First-principles data

Within PBEsol on rescaled r2SCAN geometries, P trapped at a vacancy of Ta in TaC (tantalum carbide) in Fm-3m, No. 225 (nearest neighbors of P: 3 C) (remark: not checked against measurements; the small cell strains the interstitial, raising its energy) is found to have a ZPE-uncorrected E_bind(P_i–vacancy) with attraction taken as positive of 6.69 eV and a zero-point-corrected vacancy binding energy E_bind of interstitial P (ZPE from r2SCAN, positive when binding is favorable) of 6.72 eV.